With r²SCAN, we obtain for GaMnCe3S7 (space group P6_3) (calculated at 600 K) a median free path (heat carriers) of 23 nm, a median speed (heat carriers) of 2.4 km/s and a median lifetime (heat carriers) of 7.2 ps. Calculations on IrCuBa2O6 (space group I4/m) (calculated at 300 K) with r²SCAN yield a median free path (heat carriers) of 23 nm, a median speed (heat carriers) of 2.5 km/s and a median lifetime (heat carriers) of 7.5 ps. With r²SCAN, we obtain for double perovskite TaLa2NaO6 (calculated at 300 K) a median free path (heat carriers) of 27 nm, a median speed (heat carriers) of 2.5 km/s and a median lifetime (heat carriers) of 9.3 ps. Calculations on NiGe3P4 (space group I-42m) (at 300 K) with r²SCAN yield a median free path (heat carriers) of 290 nm, a median speed (heat carriers) of 3.3 km/s and a median lifetime (heat carriers) of 85 ps. Calculations on Cs2MgH4 (space group I4/mmm) (at 300 K) with r²SCAN yield a median free path (heat carriers) of 51 nm, a median speed (heat carriers) of 1.8 km/s and a median lifetime (heat carriers) of 26 ps. With r²SCAN, we obtain for V2BaSiO8 (space group P-3) (calculated at 600 K) a median free path (heat carriers) of 1.2 nm, a median speed (heat carriers) of 2.6 km/s and a median lifetime (heat carriers) of 0.47 ps. Calculations on Pr2Be2GeO7 (space group P-421m) (at 600 K) with r²SCAN yield a median free path (heat carriers) of 42 nm, a median speed (heat carriers) of 3.5 km/s and a median lifetime (heat carriers) of 12 ps. With r²SCAN, we obtain for Ir3Fe (space group Pm-3m) (calculated at 600 K) a median free path (heat carriers) of 7.8 nm, a median speed (heat carriers) of 2.3 km/s and a median lifetime (heat carriers) of 3.6 ps. Calculations on GaSe (gallium monoselenide) (space group P-6m2) (calculated at 300 K) with r2SCAN+rVV10 yield a median free path (heat carriers) of 140 nm, a median speed (heat carriers) of 2.1 km/s and a median lifetime (heat carriers) of 47 ps. Calculations on KHoW2O8 (KHoW) (space group C2/c) (calculated at 300 K) with r²SCAN yield a median free path (heat carriers) of 14 nm, a median speed (heat carriers) of 2.3 km/s and a median lifetime (heat carriers) of 6.1 ps. Calculations on Ca9O2F14 (space group P-3) (at 300 K) with r²SCAN yield a median free path (heat carriers) of 20 nm, a median speed (heat carriers) of 3.3 km/s and a median lifetime (heat carriers) of 4.4 ps. With r2SCAN+U, we obtain for Mg2Mo3O8 (space group P63mc) (at 300 K) a median free path (heat carriers) of 78 nm, a median speed (heat carriers) of 4.1 km/s and a median lifetime (heat carriers) of 20 ps.